First-principles data

| formula | symmetry | functional | remark | highest optical phonon frequency at Γ [1/cm] |
|---|---|---|---|---|
| ordered Ga₀.₂Al₀.₈N | R3m | DFT (r2SCAN) | without LO-TO splitting | 867 |
| Ba₅Bi₂OSe | P4/mmm | MACE-MPA-0 (machine-learned potential) | without LO-TO splitting | 158 |